Computed values

monoclinic Ca3Ir2As4 (calcium iridium arsenide) (C2/m, no. 12) / r2SCAN meta-GGA / unscreened Drude plasma energy: 2.86 eV / lowest bare plasma energy over all polarisations: 1.32 eV / lowest volume plasmon energy Ep: 16.96 eV / fraction of incident sunlight absorbed by an opaque specimen: 52 % / daylight transmission at 10 nm thickness: 41 % / bandwidth of hyperbolic dispersion: 0.00 eV
orthorhombic intermetallic Zr6Co2In (Immm, no. 71) / r2SCAN meta-GGA / volume per atom: 20 A^3/atom
tetragonal intermetallic Mg4Pd15Sn (P4/mmm, no. 123) / r2SCAN meta-GGA / real part of the dielectric function at 633 nm: -5.0 / imaginary part of the dielectric constant at a wavelength of 633 nm: 20
triclinic Ra2Cu2VF12 (radium copper vanadium fluoride) (P-1, no. 2) / r²SCAN+U / principal EFG component Vzz at the Ra site: -9.97 ×10²¹ V/m² / Ra quadrupolar asymmetry parameter ηQ: 0.61 / principal EFG component Vzz at the Cu site: 20.2 ×10²¹ V/m² / Cu quadrupolar asymmetry parameter ηQ: 0.94 / Cu quadrupolar coupling constant CQ (absolute value): 107 MHz / max. NQR freq. (Cu): 61.0 MHz
monoclinic Sr6Pd5O15 (strontium palladium oxide) (C2, no. 5) / r2SCAN meta-GGA / shear modulus μ: 36.7 GPa / elastic modulus (E): 98.0 GPa / lateral contraction ratio ν: 0.33 / theoretical density: 5.99 g/cc / modulus of hydrostatic compression: 96.6 GPa / universal elastic anisotropy (AU): 1.3
Cs2SrSnBr6 (P4/mmm) / r²SCAN+rVV10 / calculated lowest direct bandgap including spin-orbit interaction: 1.19 eV
triclinic C15H19BBr2Fe (P-1, no. 2) / r²SCAN+rVV10 / density of states effective mass for electrons: 4.1 m_0 / effective DOS Nc (T = 300 K): 2.1e+20 per cm³ / energy of the next conduction band above the lowest one: 0.01 eV / hole DOS effective mass: 27 m_0 / valence-band effective DOS at 300 K: 3.5e+21 per cm³ / energy separation ΔE to the next valence band: 0.00 eV
orthorhombic Ag2Na4PSb (Amm2, no. 38) / r2SCAN meta-GGA / me* along a: 0.15 m_0 / electron m* (∥ c): 0.69 m_0 / b-axis electron effective mass: 0.82 m_0